{"compound": "ordered RbIn₀.₅Ga₀.₅Te₂", "space_group": "I4̄2m, no. 121", "method": "r2SCAN+rVV10", "net magnetic moment μ [μB per atom]": 0.00}